Simulation summary

amorphous InGaZnO₄ with a low mass density of 5.24 g cm⁻³, O atom (bonded to 2 Ga and 1 Zn at 1.81 to 1.93 Å), no defects, quench #2 by r²SCAN with semicore states (remark: such values missed their lab check; a learned potential made the glass) -> oxygen-17 quadrupolar coupling C_Q 5.37 MHz